Simulation summary

Crystal & Symmetry & Case & Theory & Calculated band gap [eV] & lab value \\
\hline
α-cristobalite GeO$_{2}$ & - & -1.6% axial strain in the [110] direction & B3PW91 & 5.6 & unstrained GeO2 (rutile, P42/mnm): band gap 4.6 eV \\
GeO$_{4}$Si & P$\bar{3}$m1, #164 & - & HSE & 5.3 & - \\
CdMgO$_{5}$Zn$_{3}$ & P1, #1 & -2.4% axial strain in the [010] direction & HSE & 2.4 & - \\
CoNi2Ge & P4/mmm & - & vdW-DF-C09 & 0.0 & - \\
HgK$_{2}$SiTe$_{4}$ & I$\bar{4}$2m, #121 & - & r²SCAN+rVV10 & 1.1 & - \\
Mn$_{2}$N & P6$_{3}$/mmc, #194 & - & HSE & 0.0 & - \\
AgGaSTe & Ima2, #46 & P = 4.5 GPa & HSE & 1.3 & - \\
87R-CSi & - & - & r²SCAN+D4 & 2.4 & CSi (6H, P63mc): band gap 3.0 eV (indirect) \\
Al$_{2}$Cr & P6/mmm, #191 & - & OFR2 & 0.0 & - \\
FeMnMoZn & F$\bar{4}$3m, #216 & in the unit cell of MoMnFeAl & GGA-PBEsol & 0.0 & - \\
Cd2Zn3Ga3 & R32 & +2% biaxial strain in the (0001) plane & GGA-PBEsol & 0.0 & - \\
Br$_{2}$Pb$_{2}$Se & R$\bar{3}$m, #166 & -2.4% axial strain in the [1$\bar{1}$00] direction & r²SCAN+rVV10 & 1.7 & - \\
IPbSbSe$_{2}$ & C2/m, #12 & P = 1.5 GPa & GGA-PBEsol & 0.6 & - \\
Ni$_{2}$O$_{6}$ScTa & R3, #146 & - & AM05 & 0.8 & - \\
Ca2GeTe4 & P21/m & - & r²SCAN & 0.2 & - \\
In$_{3}$Se$_{4}$ & R$\bar{3}$m, #166 & -2.4% axial strain in the [1$\bar{1}$00] direction & HSE06+D3(BJ) & 0.0 & In3Se4 (phase not stated): optical gap 0.55 eV (approximate, self-doped n-type) \\